Relaxed structures from a DFT study of tricarbonyl(1,3-cyclohexadiene)ruthenium adsorbed on α-cristobalite SiO2(101) with 2.4 OSiMe3 and 2.4 OH per nm²

They can include metastable forms and reference structures, such as a clean host or a free molecule. Learned potentials proposed many of the starting structures, and made any amorphous part.

A slab (C21H56O67RuSi36), relaxed in r2SCAN+rVV10 with the first 40 atoms held:
181
Lattice="12.8567 0 0 -2.0524 12.6918 0 0 0 33" pbc="T T F"
H 7.08 2.814 5
H 3.353 5.987 5
H -0.375 9.16 5
H 8.755 12.333 5
H 1.73 0.184 5.474
H 10.859 3.357 5.474
H 7.132 6.53 5.474
H 3.405 9.703 5.474
O 5.86 1.102 6.332
O 2.133 4.275 6.332
O 11.262 7.448 6.332
O 7.535 10.621 6.332
Si 6.589 2.542 6.355
Si 2.862 5.715 6.355
Si -0.866 8.888 6.355
Si 8.264 12.061 6.355
Si 2.254 0.294 6.843
O 9.267 0.518 6.773
Si 11.383 3.467 6.843
O 5.539 3.691 6.773
Si 7.656 6.64 6.843
O 1.812 6.864 6.773
Si 3.929 9.813 6.843
O 10.941 10.037 6.773
O 0 2.816 6.898
O 9.129 5.989 6.898
O 5.402 9.162 6.898
O 1.675 12.335 6.898
Si 5.232 0.017 7.345
O 2.383 1.84 7.29
Si 1.505 3.19 7.345
O 11.512 5.013 7.29
Si 10.634 6.363 7.345
O 7.785 8.186 7.29
Si 6.907 9.536 7.345
O 4.058 11.358 7.29
O 7.806 2.577 7.414
O 4.078 5.75 7.414
O 0.351 8.923 7.414
O 9.48 12.096 7.414
Si 9.104 1.723 7.833
Si 5.377 4.892 7.847
Si 1.649 8.068 7.84
O 10.411 2.671 7.866
O 6.681 5.845 7.866
O 2.957 9.015 7.866
Si 10.777 11.234 7.855
O -0.774 12.189 7.865
O 5.271 0.623 8.841
O 1.529 3.802 8.849
O 10.677 7.004 8.827
O 6.926 10.153 8.847
O 8.883 1.123 9.308
O 5.182 4.297 9.334
O 1.432 7.483 9.325
O 10.583 10.638 9.344
O 9.617 5.057 10.199
Si 4.84 0.179 10.332
O 0.513 1.87 10.291
Si 10.253 6.541 10.313
O 5.875 8.221 10.258
Si 6.505 9.707 10.342
O 2.126 11.396 10.268
Si 1.136 3.359 10.354
O 11.108 0.581 10.639
Si 9.609 1.159 10.744
O 7.38 3.769 10.727
O 3.634 6.929 10.677
Si 5.867 4.322 10.797
Si 2.136 7.516 10.775
O -0.115 10.088 10.782
Si -1.624 10.661 10.828
O 3.736 1.212 10.894
O 9.14 7.548 10.906
O 0.023 4.357 10.976
O 5.399 10.711 10.963
Si 8.882 4.063 11.248
O 6.124 0.235 11.306
Si 12.561 0.879 11.288
O 9.689 2.667 11.331
O 2.425 3.429 11.322
O 11.539 6.58 11.282
Si 5.105 7.223 11.275
O 7.776 9.749 11.33
Si 1.379 10.408 11.317
O 5.916 5.831 11.392
O 2.204 9.016 11.383
O -1.553 12.172 11.407
O 8.743 0.229 11.725
O 5.01 3.377 11.779
O 1.281 6.575 11.758
O 10.345 9.734 11.806
Si 3.647 2.509 11.853
Si -0.081 5.713 11.855
Si 8.998 8.843 11.873
Si 5.325 12.066 11.852
O 8.93 4.687 12.745
O 12.455 1.499 12.783
O 5.056 7.834 12.779
O 1.395 11.023 12.818
H 12.082 2.38 12.882
H 8.449 5.504 12.907
H 4.665 8.704 12.902
H 0.884 11.821 12.989
O 3.403 2.013 13.36
O -0.303 5.363 13.409
O 8.714 8.333 13.364
H -0.11 8.425 13.401
O 5.154 11.727 13.414
H 7.72 2.178 13.577
H 11.065 8.069 13.79
H 6.038 1.786 13.934
H 3.798 5.017 14.08
H 9.945 0.435 14.191
H 6.731 6.068 14.215
C -0.778 8.062 14.188
C 7.055 1.744 14.328
H 6.393 9.881 14.278
H 0.922 3.588 14.413
H 5.212 4.104 14.608
H 2.184 6.866 14.594
O -1.32 11.758 14.601
Si 7.575 -0.001 14.732
Si -0.235 6.371 14.739
C 4.165 4.318 14.836
Si 8.021 8.085 14.848
Si 3.203 2.721 14.855
C 9.414 0.005 15.044
H 8.259 5.578 14.986
C 7.457 6.317 14.994
H -0.74 8.799 14.992
H 0.884 1.957 15.078
C 1.382 2.927 15.149
C 6.556 9.2 15.113
H 7.107 2.389 15.21
H 5.644 8.616 15.245
H 7.773 11.705 15.232
C 1.505 6.526 15.38
H 10.5 5.483 15.664
C -1.37 11.693 15.743
H 4.131 4.828 15.802
H 1.893 5.593 15.785
H 9.637 0.625 15.918
H 6.932 6.21 15.948
H 3.506 11.883 15.883
H 4.966 1.445 16.048
C 11.531 5.564 16.013
H 9.681 9.486 16.018
H 6.708 9.802 16.011
H 3.412 0.602 16.118
H 1.193 3.332 16.145
H 10.134 7.788 16.148
C 3.891 1.583 16.151
H 11.894 4.551 16.206
H 1.532 7.272 16.18
C 9.29 8.475 16.152
C 4.558 11.98 16.157
H 4.924 10.989 16.427
H 1.346 10.898 16.684
H 11.533 6.103 16.963
H -0.221 8.964 16.986
H 4.619 12.616 17.043
H 3.7 2.006 17.14
H 8.819 8.433 17.139
C 0.799 10.837 17.621
C -0.106 9.729 17.744
Ru -1.296 11.574 17.656
C 9.661 11.571 17.901
C 1.076 0.712 18.075
O 8.53 11.539 18.091
O 1.292 1.784 18.423
H 1.961 12.314 18.631
C 1.548 11.325 18.841
C -0.959 9.775 18.869
H 11.098 9.056 18.997
H 2.406 10.667 19.024
C -0.778 10.915 19.718
C 0.625 11.367 20.069
H -1.523 11.059 20.495
H 0.582 12.375 20.486
H 1.016 10.723 20.866

A slab (C21H56O67RuSi36), relaxed in r2SCAN+rVV10 with the first 40 atoms held:
181
Lattice="12.8567 0 0 -2.0524 12.6918 0 0 0 33" pbc="T T F"
H 7.08 2.814 5
H 3.353 5.987 5
H -0.375 9.16 5
H 8.755 12.333 5
H 1.73 0.184 5.474
H 10.859 3.357 5.474
H 7.132 6.53 5.474
H 3.405 9.703 5.474
O 5.86 1.102 6.332
O 2.133 4.275 6.332
O 11.262 7.448 6.332
O 7.535 10.621 6.332
Si 6.589 2.542 6.355
Si 2.862 5.715 6.355
Si -0.866 8.888 6.355
Si 8.264 12.061 6.355
Si 2.254 0.294 6.843
O 9.267 0.518 6.773
Si 11.383 3.467 6.843
O 5.539 3.691 6.773
Si 7.656 6.64 6.843
O 1.812 6.864 6.773
Si 3.929 9.813 6.843
O 10.941 10.037 6.773
O 0 2.816 6.898
O 9.129 5.989 6.898
O 5.402 9.162 6.898
O 1.675 12.335 6.898
Si 5.232 0.017 7.345
O 2.383 1.84 7.29
Si 1.505 3.19 7.345
O 11.512 5.013 7.29
Si 10.634 6.363 7.345
O 7.785 8.186 7.29
Si 6.907 9.536 7.345
O 4.058 11.358 7.29
O 7.806 2.577 7.414
O 4.078 5.75 7.414
O 0.351 8.923 7.414
O 9.48 12.096 7.414
Si 9.104 1.722 7.835
Si 5.377 4.892 7.845
Si 1.649 8.069 7.838
O 10.41 2.672 7.866
O 6.681 5.845 7.866
O 2.957 9.016 7.865
Si 10.778 11.235 7.855
O -0.774 12.19 7.865
O 5.274 0.623 8.842
O 10.678 7.007 8.825
O 6.934 10.158 8.842
O 1.519 3.8 8.853
O 8.887 1.122 9.311
O 5.182 4.295 9.33
O 1.433 7.483 9.322
O 10.587 10.639 9.345
O 9.634 5.061 10.21
O 5.885 8.223 10.248
Si 4.844 0.179 10.333
O 0.51 1.879 10.31
Si 10.263 6.548 10.314
Si 6.512 9.71 10.336
O 2.127 11.398 10.264
Si 1.139 3.365 10.365
O 11.109 0.579 10.648
Si 9.61 1.158 10.75
O 7.392 3.772 10.707
O 3.645 6.93 10.656
Si 5.879 4.324 10.787
Si 2.149 7.519 10.765
O -0.111 10.088 10.786
Si -1.62 10.664 10.829
O 3.742 1.212 10.898
O 9.148 7.553 10.906
O 5.403 10.715 10.948
O 0.035 4.361 11.012
Si 8.887 4.065 11.248
O 6.127 0.233 11.31
Si 12.561 0.879 11.299
O 9.692 2.667 11.334
O 2.439 3.432 11.321
O 11.555 6.595 11.273
Si 5.114 7.223 11.261
O 7.78 9.754 11.326
Si 1.386 10.408 11.314
O 5.927 5.833 11.38
O 2.218 9.02 11.371
O -1.547 12.174 11.41
O 8.744 0.232 11.735
O 5.028 3.377 11.77
O 1.3 6.58 11.754
O 10.345 9.742 11.809
Si 5.329 12.061 11.849
Si 3.663 2.514 11.851
Si -0.071 5.734 11.866
Si 9 8.848 11.872
O 8.915 4.681 12.748
O 12.45 1.488 12.799
O 5.053 7.832 12.765
O 1.407 11.021 12.816
H 12.073 2.368 12.9
H 8.467 5.518 12.902
H 4.676 8.709 12.885
H 0.854 11.787 13.003
H -0.086 8.476 13.264
O 3.437 2.034 13.367
O -0.299 5.441 13.432
O 8.706 8.335 13.359
O 5.156 11.693 13.404
H 7.759 2.119 13.629
H 11.124 8.211 13.823
H 6.053 1.776 13.927
H 3.902 5.066 14.019
C -0.689 8.18 14.127
H 9.925 0.222 14.345
H 1.009 3.708 14.299
C 7.056 1.7 14.353
H 6.888 6.014 14.405
H 2.272 6.968 14.448
H 6.375 9.866 14.373
H 5.292 4.122 14.555
Si -0.146 6.501 14.717
O -1.172 11.918 14.663
Si 3.245 2.8 14.834
C 4.252 4.368 14.784
Si 5.456 12.629 14.758
Si 8.081 8.122 14.878
H -0.539 8.951 14.885
H 0.9 2.116 15.044
C 1.428 3.072 15.08
H 8.5 5.637 15.051
C 7.657 6.325 15.118
H 5.651 8.453 15.137
C 6.524 9.107 15.142
H 7.099 2.335 15.242
C 7.269 12.588 15.196
C 1.623 6.66 15.272
H 7.621 11.605 15.507
H 4.235 4.894 15.741
H 2.024 5.742 15.697
H 10.627 5.693 15.794
C -1.184 11.926 15.809
H 3.338 11.895 15.75
H 9.683 9.707 15.885
H 9.514 0.592 16.019
H 1.224 3.537 16.046
H 1.679 7.436 16.042
H 3.425 0.697 16.136
H 4.965 1.572 16.142
C 11.675 5.781 16.085
H 7.218 6.208 16.114
H 10.252 8.052 16.092
C 9.366 8.683 16.1
H 6.568 9.612 16.109
C 4.377 11.899 16.088
C 3.883 1.689 16.182
H 12.034 4.779 16.33
H 4.666 10.868 16.295
H 1.402 10.649 16.933
H 11.726 6.384 16.995
H -0.585 9.115 16.966
H 4.431 12.463 17.021
H 8.949 8.671 17.11
H 3.625 2.121 17.153
Ru -1.11 11.858 17.727
C -0.415 9.744 17.833
C 0.712 10.625 17.769
C 0.853 1.056 17.982
C 9.92 11.485 18.128
O 0.804 2.173 18.239
O 8.842 11.226 18.422
C 0.779 11.584 18.806
H 1.526 12.369 18.798
H 11.023 8.739 19.07
C -0.819 9.133 19.157
H -0.172 8.273 19.366
C -0.293 11.515 19.759
C -0.729 10.165 20.29
H -0.351 12.332 20.471
H 11.164 10.272 20.793
H -0.017 9.834 21.056
